| crystal | symmetry | theory | result |
|---|---|---|---|
| L12 Fe₃Al | - | r2SCAN | interband ε_2 at 0.5 eV 33; interband ε_2 at 0.75 eV 51; interband ε_2 at 1 eV 52; interband ε_2 at 1.25 eV 53; interband ε_2 at 1.5 eV 39; interband ε_2 at 2 eV 24 |
| BaCo₂N₂ | No. 140 | r2SCAN | interband ε_2 at 3 eV 9.0; interband ε_2 at 5 eV 4.0 |
| La₂Ni₄GeSi₃ | No. 115 | r2SCAN | bulk modulus 128 GPa |
| Ba₅Sb₂OSe | No. 123 | HSE06 | calculated minimum direct energy gap 1.14 eV; calculated E_gap with SO coupling 0.93 eV; calculated E_g^dir (with SOC) 0.93 eV |